First-principles data

Q: What does DFT (r2SCAN) give for LaTa3O9 [C2/m] (+2% [010] uniaxial strain) (remark: doubtful)?
A: The effective mass of electrons is 0.49 m₀.

Q: What does DFT-PBEsol give for W2MoSi6 [C222] ((001) plane strained biaxially by -1%)?
A: The energy relative to the unstrained structure is 3.800 meV atom⁻¹ and the ⟨σ∥⟩ (tension positive) is -4.682 GPa.